Simulation summary

GaAg3Mg4 in #123
functional: MS-B86bl
density of states within about 0.2 eV of the Fermi level: 0.269 states/eV per atom

Zn4TiHf in #47
functional: SOGGA
density of states within about 0.2 eV of the Fermi level: 0.816 states/eV per atom

Ga5IrTa in #123
functional: BEEF-vdW
remark: doubtful
density of states within about 0.2 eV of the Fermi level: 0.453 states/eV per atom

Al2InFe in #139
functional: PBEsol+SOC
density of states within about 0.2 eV of the Fermi level: 0.669 states/eV per atom
largest spin moment on one atom: 0.445 μB
largest orbital moment on one atom, in size: 0.017 μB